amorphous InGaZnO4, O atom (bonded to 1 Ga and 3 Zn; to 1 In, 1 Ga and 3 Zn without the defect; 2.77 Å from the defect) at an O vacancy (charge +2; the missing O was bonded to 2 In, 1 Ga and 1 Zn; nearest metals Ga at 2.2 Å, Zn at 2.4 Å, In at 2.4 Å, In at 3.0 Å and Zn at 3.4 Å) by DFT-r2SCAN (remark: not checked against measurements; a learned potential made the glass; without the cell's charged background, about 0.2 eV higher per unit of positive charge; with the core hole its sign may differ) -> initial-state O 1s binding-energy shift (relative to its element's mean in the defect-free film) 0.15 eV, initial-state O 1s binding-energy shift (relative to the same atom without the defect) -0.07 eV
freestanding (111)-oriented monoclinic HfO₂ (P21/c) thin film with a thickness of 8 cation layers, in-plane lattice relaxed, with areas as cut, bare by PBEsol on r²SCAN+rVV10 geometries (remark: not checked against measurements) -> surface energy (mean of both faces) 1.4 J/m², energy relative to the bulk monoclinic (P21/c) phase 259.2 meV per cation, magnitude of the difference between its faces' vacuum levels 0.00 eV
alpha-Al₂O₃ in R3̄c, point defect Moᵢ, in its lowest form at each charge by DFT-HSE06 (remark: the supercell may bias an open shell's anisotropy; not checked against measurements) -> transition level above the valence band top at a hydrostatic volume change of -1.5% (+1/0) 5.981 eV, transition level above the valence band top at a hydrostatic volume change of +1.5% (+1/0) 5.989 eV, transition level above the valence band top at -2% biaxial strain in the (001) plane (+1/0) 5.931 eV, transition level above the valence band top at +2% biaxial strain in the (001) plane (+1/0) 5.766 eV, transition level above the valence band top at -1% strain under uniaxial stress along [100] in the most favourable orientation (+1/0) 5.987 eV, transition level above the valence band top at +1% strain under uniaxial stress along [100] in the most favourable orientation (+1/0) 5.958 eV
bare Mo(110), N atom (bonded to 2 C and Hf, and to Mo of the surface; one of 3 alike) of intact adsorbed HfCp(NMe2)3, coverage 0.89 per nm² by r²SCAN ΔSCF on r²SCAN+rVV10 geometries (remark: not checked against measurements) -> core-level N 1s binding-energy shift (relative to N bonded to 2 C and Hf in gaseous HfCp(NMe2)3, after adding the adsorbate-free surface's work function) 0.57 eV, initial-state part of the N 1s shift (relative to N bonded to 2 C and Hf in gaseous HfCp(NMe2)3, after adding the adsorbate-free surface's work function) 2.72 eV, final-state (screening) part of the N 1s shift (relative to N bonded to 2 C and Hf in gaseous HfCp(NMe2)3, after adding the adsorbate-free surface's work function) -2.15 eV
Ru(s) formation from RuCl₄(g) and 2 CH₃OH(g) with 2 HCHO(g) and 4 HCl(g) as by-products by r²SCAN+rVV10//rev-vdW-DF2 (remark: this method missed its lab check, putting depositions too far uphill) -> electronic reaction energy 0.81 eV, reaction free energy with each gas at 1 bar (200 °C) -1.52 eV, reaction free energy with each gas at 1 bar (300 °C) -1.90 eV, reaction free energy with each gas at 1 bar (400 °C) -2.28 eV
wz-Ga₀.₇₅Sc₀.₂₅N with a cation-site Lu concentration of 16.7%, stress-free, one quasi-random Ga28Sc12Lu8N48 cell, single domain by DFT-r2SCAN (remark: not checked against measurements) -> elastic constant C11 258 GPa, elastic constant C12 136 GPa, elastic constant C13 122 GPa, elastic constant C33 189 GPa, elastic constant C44 76 GPa
α-cristobalite SiO2(101) with 4.9 single silanols per nm², C atom (in C2H7HfO3Zn; bonded to 3 H and C) of the adsorbed product of the step Hf-O-H* + ZnEt2 → Hf-O-ZnEt* + C2H6 (earlier: HfCl4 binds at O-H and loses Cl as HCl, then H2O replaces the grafted group's Cl with OH, releasing HCl (three times)), coverage 0.61 per nm² by r²SCAN ΔSCF on r²SCAN+rVV10 geometries (remark: its lab check passed, but had no case like this; the product may have lower forms) -> core-level C 1s binding energy (from the vacuum level of the adsorbate-free surface, calibrated to one measured line) 290.07 eV
TaPtTe₅ in Cmcm, r2SCAN structure, axes a < b < c by DFT-HSE06 (remark: without dispersion, so weakly bound layers or chains may lie too far apart) -> mean Fermi velocity 8.93 ×10⁵ m/s
Cu (111), bare, reaction Hf(MeCp)2Me(OMe) → Hf(MeCp)2(OMe)* + Me* (Hf(MeCp)2Me(OMe) = methoxo(methyl)bis(methylcyclopentadienyl)hafnium) at a full inhibitor layer of acetic acid (bound by AcOH → C2H3O2* + ½ H2; 6.7 per nm²), 1.48 nm² cell, gas at 10 Pa by transition-state theory on optB88-vdW//r²SCAN+rVV10 (remark: not checked against measurements; a higher saddle may lie on the way; a lower path may exist; an unconfirmed saddle; its electronic state is in doubt; the inhibitors move aside, over an unknown barrier; with estimated vibrations) -> log10 of the rate constant of the reaction from the adsorbed state in s⁻¹ (250 °C) -13.8
Mo_Ni at the Σ3 (112)[11̄0] STGB in CsCl-type NiAl, substituting on the most open Ni site, one solute atom per 0.80 nm² by DFT-r2SCAN (remark: not checked against measurements) -> segregation energy from a substitutional site in bulk NiAl (negative if bound) -0.44 eV
gas-phase protolysis CoCp2 + CH3OH → Co(CH3O)Cp + CpH by ωB97M-V//ωB97X-D3(BJ) (remark: this method missed its lab check on transition metals' reaction enthalpies) -> reaction enthalpy at 298 K 86.9 kJ/mol, Gibbs energy of reaction at 100 °C and 1 bar 67.3 kJ/mol, Gibbs energy of reaction at 200 °C and 1 bar 62.5 kJ/mol, Gibbs energy of reaction at 300 °C and 1 bar 57.9 kJ/mol, Gibbs energy of reaction at 400 °C and 1 bar 53.4 kJ/mol
SiOH adsorbed on Ru/Si-terminated CsCl-type RuSi(110) by rev-vdW-DF2 (remark: this method missed its lab check) -> formation energy (against H2O(g), SiH4(g) and H2(g)) -1.56 eV
As2Se3 in C2/m, Sb on Se's site, on the 4i site with 3 As neighbours at a mean 2.58 Å, with the pure elements as reservoirs by rev-vdW-DF2 with HSE06 band edges (remark: not checked against measurements) -> formation energy with Fermi level in mid gap 0.94 eV, most stable charge with Fermi level in mid gap -1 e
Si(111), with one H on each top Si atom, ordered monolayer of the alkyne C14H26 (Si-H* + R-C≡CH → Si-CH=CHR*, R = dodecyl), 5.21 molecules per nm², 2 per cell by optB88-vdW on rev-vdW-DF2 geometries (remark: this kind of calculation missed its lab check; such changes were mostly too negative) -> change in work function on coating (the step in the vacuum level, with no band bending) -1.13 eV
gaseous SiHEt, name: ethylhydridosilicon by CCSD(T)//ωB97X-D3(BJ) -> adiabatic electron affinity 0.82 eV
reaction RhCp(CO)2* → Rh(CO)2* + (Cp)* on Rh(111) precovered with 12.7 H per nm², 1.57 nm² cell by harmonic transition-state theory on optB88-vdW//rev-vdW-DF2 (remark: the same calculation in rev-vdW-DF2 missed its lab check on clean surfaces' barriers; DFT didn't follow the whole path; may be too fast, as any rise to the separated fragments isn't counted) -> log10 of the forward rate constant in s⁻¹ (200 °C) 6.8, log10 of the forward rate constant in s⁻¹ (300 °C) 7.8, log10 of the forward rate constant in s⁻¹ (400 °C) 8.6, log10 of the reaction probability per collision from the gas (300 °C, if the layer doesn't block it) 0.0
CCN on the Si-terminated (110) surface of Mo₃Si by r²SCAN+rVV10//rev-vdW-DF2 (remark: the same calculation in rev-vdW-DF2 missed its lab check) -> formation energy (against CH4(g), NH3(g) and H2(g)) 4.49 eV
AlN(0001) surface (3/4 ML NH₂ + 1/4 ML NH₃ atop Al) bearing N-MoO₂Cl* formed from N-H* and MoO₂Cl₂ with release of HCl, reaction MoO2Cl* + H2 → MoHO2* + HCl, 1.00 nm² cell by r²SCAN+rVV10 (remark: not checked against measurements; the adsorbed by-product has given its proton to another atom; the polar slab has an unscreened field; the precursor's own reaction is doubtful; the reference surface relaxed to a lower form) -> reaction energy (from the separated reactants to the adsorbed products) 1.20 eV, desorption energy of the gaseous product 0.64 eV
Pt in Fm-3m, Cr on Pt's site by RPBE -> local moment on the solute 2.6 μB, change in the total moment from the defect 0.4 μB
the aqueous conversion of [In(C7H5O2)(H2O)5]²⁺ (octahedral, singlet, ligand bound by 1 carboxyl O) to [In(C7H5O2)(H2O)4]²⁺ (octahedral, singlet, ligand bound by 2 carboxyl O), balanced by liquid water; ligand, in any protonation state: benzoate by PBE0-D3(BJ)/SMD//B3LYP-D4 with no outer waters (remark: not checked against measurements) -> standard Gibbs energy change at 25 °C 14.8 kJ/mol
isolated neutral In–Tl diatomic system, lowest electronic state found, head-on collision, by centre-of-mass energy by scalar-relativistic MP2 (remark: not checked against measurements; lacks spin-orbit coupling, which matters here) -> distance of closest approach (at 1 eV) 2.173 Å, distance of closest approach (at 3 eV) 2.032 Å, distance of closest approach (at 10 eV) 1.803 Å, distance of closest approach (at 30 eV) 1.560 Å, distance of closest approach (at 100 eV) 1.285 Å
HfZrO₄ in Pc, Hᵢ–C_{O} center, polar orthorhombic phase, Hf and Zr in alternate (001) planes, charge -1, at a 4-fold site of O, C1 symmetry, local vibrational mode: the 3rd highest of 3 by HSE06 at r²SCAN's lattice (remark: its lab check passed, but had no case like this; may lie within the host's longitudinal optical band) -> harmonic wavenumber 790 cm-1
Si₂N₂O in Cmc2₁, point defect F_{O}, charge -1, atom: F with 1 Si at 1.77 Å, part of the defect by DFT-r2SCAN -> Bader charge of F (ground state) -0.89 e
SrNbO₃(001)/wz-AlN(0001)/SrNbO₃(001) heterostructure in short circuit with NbO₂ electrode termination at both interfaces, 8 cation planes thick, cubic perovskite SrNbO3 strained to fit the film, abrupt single-domain model by PBEsol on r²SCAN+rVV10 geometries (remark: the same calculation in HSE06 missed its lab check; the electrode is strained by up to 5.7%; an electrode reconstructed) -> electron barrier (interface that the polarization points away from) 2.07 eV, electron barrier (interface that the polarization points toward) 1.73 eV, hole barrier (interface that the polarization points away from) 2.14 eV, hole barrier (interface that the polarization points toward) 2.48 eV